{"formula": "SrYBS₄", "sg": "P2₁/m", "xc": "r2SCAN", "occupation n_4d per Y atom": 1.7, "occupation n_2p per B atom": 2.3, "occupation n_3p per S atom": 4.8, "band center ε_3p − E_VBM of occupied S states [eV]": -2.54}
{"formula": "calcium lanthanum nitride CaLaN", "sg": "P3m1", "xc": "r2SCAN+rVV10", "magnitude of e²qQ/h at the La site [MHz]": 74.4, "highest zero-field quadrupole resonance frequency of the La nuclei [MHz]": 15.9, "N-site Vzz [×10²¹ V/m²]": 0.92, "ηQ(N)": 0.00, "magnitude of e²qQ/h at the N site [MHz]": 0.454, "highest zero-field quadrupole resonance frequency of the N nuclei [MHz]": 0.341}
{"formula": "lithium thallium zinc fluoride Li₃TlZn₄F₁₂", "sg": "Im3̄", "xc": "r2SCAN", "average volume per atom [A^3/atom]": 11}
{"formula": "lanthanum indium germanide LaInGe", "sg": "P3m1", "xc": "r2SCAN", "occupation n_5d per La atom": 2.1, "La 5d-band center vs. EF (occupied states) [eV]": -2.48, "occupation n_4f per La atom": 0.2, "La 4f-band center vs. EF (occupied states) [eV]": -1.66, "occupation n_5s per In atom": 1.1, "In 5s-band center vs. EF (occupied states) [eV]": -6.06}
{"formula": "CuSbAsO₆", "sg": "C2/c", "xc": "r2SCAN+U", "net spin moment [Bohr magnetons per atom]": 0.0}
{"formula": "CoRh3Al4", "sg": "P4/mmm", "xc": "r2SCAN", "logarithmic derivative of the magnetic moment with respect to volume": 2.87, "incompressibility K [GPa]": 206}
{"formula": "Na2Li6PtO6", "sg": "R-3", "xc": "r2SCAN", "average volume per atom [A^3/atom]": 9}
{"formula": "TaCo₄Zn intermetallic", "sg": "F4̄3m", "xc": "r2SCAN", "electronic DOS at the Fermi energy [per eV per atom]": 1.04}
{"formula": "CuCoAlO4", "sg": "P4122", "xc": "r2SCAN+U", "formation energy per atom [eV atom⁻¹]": -1.8}
{"formula": "magnesium manganese oxide MgMnO₄", "sg": "C222₁", "xc": "r2SCAN+U", "saturation magnetisation μ_0M_s [T]": 0.16, "spin polarization of the density of states at the Fermi level [%]": 100}
{"formula": "V2Mo6Al", "sg": "C2/m", "xc": "r2SCAN", "distance between nearest molybdenum atoms [angstrom]": 2.60, "V–Mo nearest-neighbor distance [angstrom]": 2.61, "Mo–Al nearest-neighbor distance [angstrom]": 2.70}
{"formula": "SrIrGe₂Si", "sg": "I4mm", "xc": "r2SCAN", "magnitude of e²qQ/h at the Ge site [MHz]": 74.6, "highest zero-field quadrupole resonance frequency of the Ge nuclei [MHz]": 12.4, "Si-site Vzz [×10²¹ V/m²]": -4.29, "ηQ(Si)": 0.00}
{"formula": "LiAsF₆·3H₂O", "sg": "P6₃mc", "xc": "r2SCAN+rVV10", "11 component of the elastic stiffness tensor in Voigt notation [GPa]": 51.7, "12 component of the elastic stiffness tensor in Voigt notation [GPa]": 20.0, "13 component of the elastic stiffness tensor in Voigt notation [GPa]": 13.0, "33 component of the elastic stiffness tensor in Voigt notation [GPa]": 30.6, "44 component of the elastic stiffness tensor in Voigt notation [GPa]": 10.4}
{"formula": "Ti₃Rh₂Zn intermetallic", "sg": "P3̄m1", "xc": "r2SCAN", "color coordinate L*": 75, "a*": 5, "yellowness (b*)": 1, "colour coordinate C* (CIELAB)": 5}
{"formula": "CrFe₂Pd₉ intermetallic", "sg": "P4/mmm", "xc": "r2SCAN", "Fermi-level DOS projected onto Cr 3d orbitals (per eV per Cr atom)": 1.24, "Fermi-level DOS projected onto Fe 3d orbitals (per eV per Fe atom)": 0.53, "Fermi-level DOS projected onto Pd 4d orbitals (per eV per Pd atom)": 0.63}
{"formula": "AgGeNbO₅", "sg": "C2/c", "xc": "r2SCAN shifted to the HSE06 gap", "energy at which direct absorption first reaches 1 per micrometre [eV]": 3.67, "calculated blueshift of the absorption onset from the bandgap [eV]": 0.39, "energy at which direct absorption first reaches 10 per micrometre [eV]": 4.01, "α at 589 nm (direct transitions only) [per μm]": 0.00, "ideal PCE at 0.5 μm absorber thickness (direct transitions only) [%]": 0.9}